Na2GaBO4 [I-4] by HSE06 => ΔHf -2.12 eV per atom
MgSc5Mn3Ni3 intermetallic [No. 44] by r²SCAN (remark: doubtful: it includes the strain energy of another functional's geometry) => ΔHf -0.12 eV per atom
Rb2PbHfSe4 [P2/m] by r²SCAN => ΔHf -1.32 eV per atom
Al3B2Sb5 [I-4m2] by r²SCAN => ΔHf 0.13 eV per atom
tungsten molybdenum vanadium carbide (WMo3VC5) [No. 38] by LAK (remark: doubtful: it includes the strain energy of another functional's geometry) => ΔHf -0.11 eV per atom
spinel Sc2CdS4 by revTPSS => ΔHf -1.61 eV per atom
Y5CoHg4 intermetallic [No. 123] by r²SCAN => ΔHf -0.51 eV per atom
HfTe2I2 [No. 2] by rev-vdW-DF2 => ΔHf -0.83 eV per atom
Na4K2I5Cl [No. 12] by SevenNet-l3i5 (machine-learned potential) => ΔHf -1.49 eV per atom
TaAu3 intermetallic [No. 225] by r2SCAN+SOC => ΔHf 0.01 eV per atom
Cd2HgSSe2 [No. 164] by AM05 => ΔHf -0.40 eV per atom
chromium selenide (Cr3Se4) [No. 148] by rSCAN (remark: doubtful: it includes the strain energy of another functional's geometry) => ΔHf -0.40 eV per atom
Ti6FeGa2 intermetallic [No. 189] by r2SCAN+rVV10 => ΔHf -0.33 eV per atom
MgZnIn4Se8 [R3m] by MACE-MPA-0 (machine-learned potential) => ΔHf -0.60 eV per atom
MgAu2Al intermetallic [No. 225] by revTPSS => ΔHf -0.46 eV per atom
Ga3BN2P2 [No. 156] by PBEsol => ΔHf 0.13 eV per atom
potassium sodium lithium phosphide (K8NaLi3P4) [No. 44] by PET-MAD-S 1.6 (machine-learned potential) => ΔHf -0.45 eV per atom
Ru2P2SeS [No. 2], P-1 configuration, 36% heteroatomic pairs by revTPSS (remark: doubtful: it includes the strain energy of another functional's geometry) => ΔHf -0.47 eV per atom
Ir8Ag intermetallic [No. 139] by PBEsol => ΔHf 0.18 eV per atom
TiFePt2 intermetallic [No. 139] by HSE06 => ΔHf -0.92 eV per atom
NbRh3 [P63/mmc] by rVV10 => ΔHf -0.49 eV per atom
AgCoTiO4 [Pnma] by PBE+U => ΔHf -1.90 eV per atom
ZrTiPt10 [C2/m] by SevenNet-l3i5 (machine-learned potential) => ΔHf -0.70 eV per atom
titanium zirconium carbide (TiZr2C2) [No. 71] by r²SCAN => ΔHf -0.82 eV per atom
Li2GeF6 [No. 146] by LDA (remark: doubtful: it includes the strain energy of another functional's geometry) => ΔHf -2.91 eV per atom
La4ZnAg2Ga intermetallic [No. 160], R3m configuration, 25% heteroatomic pairs by BEEF-vdW (remark: doubtful: it includes the strain energy of another functional's geometry) => ΔHf -0.37 eV per atom
lead tin cadmium sulfide (Pb3Sn2CdS6) [No. 12] by HSE06 => ΔHf -0.50 eV per atom
magnesium indium germanide (Mg3In2Ge3) [No. 71] by r²SCAN => ΔHf 0.00 eV per atom
Ti3Ru2Al intermetallic [No. 123] by r²SCAN => ΔHf -0.67 eV per atom
BaSbTe2F [No. 123] by HSE06 (remark: doubtful: it includes the strain energy of another functional's geometry) => ΔHf -1.39 eV per atom
HfTi2Cu intermetallic [No. 123] by HSE06 (remark: doubtful: it includes the strain energy of another functional's geometry) => ΔHf 0.03 eV per atom
Ca2AlSbO6 [No. 225] by MACE-MPA-0 (machine-learned potential) => ΔHf -2.62 eV per atom